formula  case  theory  remark  Ea,rev (from separately adsorbed products) [eV]
reaction WOF4* + Si* → WOF3* + SiF* on Si-terminated tetragonal WSi2(112) precovered with 12.9 O per nm²  1.24 nm² surface supercell  rev-vdW-DF2  this method missed its lab check on clean surfaces' barriers; the surface itself rearranges; the layer rearranges into a higher form than its reference, and a lower one may exist; the barrier may be too high, as the path starts above the reactants' lowest state; may include a further rebuilding of the surface  2.96
adsorbed Al(CH3)3 splitting into adsorbed Al(CH3)2 and adsorbed CH3 on the Al-terminated (100) facet of RuAl, precovered with 11.2 CO nm⁻²  1.07 nm² surface supercell  RPBE//rev-vdW-DF2  the layer rearranges into a higher form than its reference, and a lower one may exist; an adsorbed state may be short-lived; the surface itself rearranges; the path may rise further; only an estimate, as no saddle converged  2.33
decomposition of surface-bound SiH4 to surface-bound SiH3 and H on Si-terminated PtSi(011) (b < a < c) bearing an Si precoverage of 15.8 per nm²  1.58 nm² surface supercell  rev-vdW-DF2  this method missed its lab check on clean surfaces' barriers; the surface itself rearranges; the layer rearranges into a lower form than its reference; an adsorbed state may be short-lived; the search may have missed a lower arrangement of the layer  1.81
decomposition of surface-bound SiHCl3 to surface-bound SiHCl2 and Cl on Si-terminated IrSi(011) (b < a < c) bearing an Si precoverage of 7.6 per nm²  1.57 nm² surface supercell  optB88-vdW//rev-vdW-DF2  the same calculation in rev-vdW-DF2 missed its lab check on clean surfaces' barriers; the surface itself rearranges; a pose with a barely broken bond is lower; an adsorbed state may be short-lived; the saddle is mainly another motion than the bond's breaking  1.42
O2* → 2O* step on Ru(10-15) precovered with 2,4-dimethylpentadienyl (dmpd) at 1.2 per nm²  1.69 nm² cell, dmpd: 2,4-dimethylpentadienyl  rev-vdW-DF2  this method missed its lab check on clean surfaces' barriers  3.55
reaction SiH* → H* + Si* on Si-terminated Mo3Si(110) precovered with 8.9 C per nm²  1.35 nm² surface supercell  r2SCAN+rVV10//rev-vdW-DF2  the same calculation in rev-vdW-DF2 missed its lab check on clean surfaces' barriers; the surface itself rearranges; the layer rearranges into a higher form than its reference, and a lower one may exist; an adsorbed atom has sunk below the surface; an adsorbed state may be short-lived; the barrier may be far too high, as the path may not begin at the reactant's lowest pose; may include a further rebuilding of the surface  1.22
SiHCl3* → SiHCl2* + Cl* over RuSi(110) in the CsCl structure type, Ru/Si-terminated, carrying 16.5 Ru/nm²  0.97 nm² surface supercell  rev-vdW-DF2  this method missed its lab check on clean surfaces' barriers; the surface itself rearranges; the program warned about an electronic state; an adsorbed state may be short-lived; the saddle is mainly another motion than the bond's breaking; further bonds break past the saddle  2.66
the reaction Si3H8* → SiH3SiH2* + SiH3* on Si-terminated CoSi2(111) precovered with 2.7 Me-amd per nm²  1.49 nm² cell, Me-amd: N,N'-dimethylacetamidinate  RPBE//rev-vdW-DF2  the layer rearranges into a higher form than its reference, and a lower one may exist; the layer has a lower arrangement that the search missed; the barrier may be too high, as the path starts above the reactants' lowest state  2.37
NH3* → NH2* + H* on Rh(111) precovered with 11.9 F/nm²  1.01 nm² surface supercell  RPBE//rev-vdW-DF2  the layer rearranges into a higher form than its reference, and a lower one may exist  0.39
the reaction CH4* → CH3* + H* on Si-terminated tetragonal MoSi2(112) precovered with 6.5 CH3 per nm²  1.24 nm² cell  RPBE//rev-vdW-DF2  the surface itself rearranges; the layer rearranges into a higher form than its reference, and a lower one may exist; an adsorbed state may be short-lived; the layer has a lower arrangement that the search missed; may include a further rebuilding of the surface  1.16
the reaction HCOOH* → COOH* + H* on Mo(110) precovered with 2.3 acac per nm²  1.75 nm² cell, acac: acetylacetonate  RPBE//rev-vdW-DF2  the layer has a lower arrangement that the search missed; the saddle is mainly another motion than the bond's breaking  0.55
SiHCl3* → SiHCl2* + Cl* on Co/Si-terminated CoSi(100) with 8.5 Cl/nm² preadsorbed  1.17 nm² surface supercell  rev-vdW-DF2  this method missed its lab check on clean surfaces' barriers; the surface itself rearranges; the layer rearranges into a higher form than its reference, and a lower one may exist; the saddle has no imaginary mode on a rigid slab  0.58
N2O(ad) → NO(ad) + N(ad) on EtCp/Ir(111) (EtCp precoverage 1.9 × 10¹⁴ cm⁻²)  1.61 nm² surface supercell  rev-vdW-DF2  this method missed its lab check on clean surfaces' barriers; the layer rearranges into a lower form than its reference  1.65
elementary step SiH3CH3(ads) → SiH2CH3(ads) + H(ads) on CH3-precovered (7.6 nm⁻²) δ-Ni2Si(100) with Ni termination, indexed in the b < a < c setting  1.05 nm² surface supercell  r2SCAN+rVV10//rev-vdW-DF2  the same calculation in rev-vdW-DF2 missed its lab check on clean surfaces' barriers; the surface itself rearranges; the layer rearranges into a higher form than its reference, and a lower one may exist; the search may have missed a lower arrangement of the layer; getting through the layer probably has a higher barrier  0.25
the reaction Si2H6* → SiH3SiH2* + H* on Si-terminated NbSi2(10-12) precovered with 3.9 N(CH3)2 per nm²  1.53 nm² cell  optB88-vdW//rev-vdW-DF2  the same calculation in rev-vdW-DF2 missed its lab check on clean surfaces' barriers; the surface itself rearranges; the layer rearranges into a higher form than its reference, and a lower one may exist; an adsorbed state may be short-lived  0.90
HCN(ads) → CH(ads) + N(ads) on TaSi2(10-12) (Si termination, Si precoverage 7.9 nm⁻²)  1.53 nm² surface supercell  RPBE//rev-vdW-DF2  the surface itself rearranges  2.01